DFT results

Within r2SCAN+U, sillenite Bi12CoO20 is found to have an electron effective mass mn* (density of states) of 2.8 m₀, an effective density of states in the conduction band at room temperature of 1.2e+20 cm⁻³, a separation between the lowest conduction band and the next one of the same spin of 0.00 eV, a separation between the spin-up and spin-down conduction band minima of 1.30 eV, a mh* of 1.4 m₀ and a density-of-states mass md* for holes of 1.7 m₀.
ordered RbI0.2Cl0.8 (#12) was studied in r2SCAN+rVV10, where its electron effective mass mn* (density of states) equals 0.41 m₀, its effective density of states in the conduction band at room temperature equals 6.6e+18 cm⁻³, its energy distance from the lowest conduction band to the next equals 1.44 eV, its mh* equals 2.3 m₀, its density-of-states mass md* for holes equals 5.6 m₀ and its effective density of states in the valence band at room temperature equals 3.3e+20 cm⁻³.
the sodium niobium fluoride Na3NbF8 (#15) was studied in r²SCAN, where its electron effective mass mn* (density of states) equals 11 m₀, its effective density of states in the conduction band at room temperature equals 9.6e+20 cm⁻³, its energy distance from the lowest conduction band to the next equals 0.00 eV, its mh* equals 22 m₀, its density-of-states mass md* for holes equals 17 m₀ and its effective density of states in the valence band at room temperature equals 1.8e+21 cm⁻³.
Li9NS3 (Pm-3m) was studied in r²SCAN, where its electron effective mass mn* (density of states) equals 0.61 m₀, its effective density of states in the conduction band at room temperature equals 1.2e+19 cm⁻³, its energy distance from the lowest conduction band to the next equals 0.00 eV, its mh* equals 2.2 m₀, its density-of-states mass md* for holes equals 5.3 m₀ and its effective density of states in the valence band at room temperature equals 3.1e+20 cm⁻³.
Tutton salt Rb2Co(SeO4)2·6H2O was studied in r2SCAN+U, where its electron effective mass mn* (density of states) equals 0.51 m₀, its effective density of states in the conduction band at room temperature equals 9.2e+18 cm⁻³, its separation between the lowest conduction band and the next one of the same spin equals 0.19 eV, its separation between the spin-up and spin-down conduction band minima equals 0.02 eV, its density-of-states mass md* for holes equals 16 m₀ and its effective density of states in the valence band at room temperature equals 1.5e+21 cm⁻³.
Within r2SCAN+rVV10, KLuGeSe3 (P21/m) is found to have an electron effective mass mn* (density of states) of 1.3 m₀, an effective density of states in the conduction band at room temperature of 3.8e+19 cm⁻³, an energy distance from the lowest conduction band to the next of 0.80 eV, a mh* of 0.85 m₀, a density-of-states mass md* for holes of 2.3 m₀ and an effective density of states in the valence band at room temperature of 9e+19 cm⁻³.
Within r²SCAN, the barium praseodymium copper oxide BaPr2CuO5 (#127) is found to have an electron effective mass mn* (density of states) of 11 m₀, an effective density of states in the conduction band at room temperature of 9.1e+20 cm⁻³, a separation between the lowest conduction band and the next one of the same spin of 0.00 eV, a separation between the spin-up and spin-down conduction band minima of 0.78 eV, a mh* of 6.5 m₀ and a density-of-states mass md* for holes of 8.6 m₀.
Within r²SCAN, Ba3La3Ti4NbO18 (#160) is found to have an electron effective mass mn* (density of states) of 5.6 m₀, an effective density of states in the conduction band at room temperature of 3.3e+20 cm⁻³, an energy distance from the lowest conduction band to the next of 0.00 eV, a mh* of 4.3 m₀, a density-of-states mass md* for holes of 5.6 m₀ and an effective density of states in the valence band at room temperature of 3.3e+20 cm⁻³.